Computed values

When AlGa3N4 (Pm) (at 16 GPa) is calculated with PBEsol, the lattice constant a is 5.024 Å, the lattice constant b is 3.093 Å, the lattice constant c is 5.352 Å, the density is 5.834 g/cm³, the mean distance to the nearest neighbour is 1.875 Å and the shortest distance from Al to its first shell of neighbours is 1.851 Å. When Sn8CoLu4 (Pmm2) is calculated with PBE, the lattice constant a is 4.381 Å, the lattice constant b is 4.390 Å and the lattice constant c is 16.43 Å. When CoFeBaAs2 (I-4m2) is calculated with PBE, the lattice constant a is 3.921 Å, the lattice constant c is 12.91 Å, the density is 6.726 g/cm³, the mean distance to the nearest neighbour is 2.541 Å, the shortest distance from Fe to its first shell of neighbours is 2.325 Å and the longest distance from Fe to its first shell of neighbours is 2.325 Å. We ran r²SCAN on MoW2O9 (P-3m1) (uniaxially strained by +1.5% along [0001]) and found that its lattice constant a is 5.349 Å, its lattice constant c is 6.685 Å, its density is 6.091 g/cm³, its mean distance to the nearest neighbour is 1.902 Å, its shortest distance from Mo to its first shell of neighbours is 1.899 Å and its longest distance from Mo to its first shell of neighbours is 1.899 Å.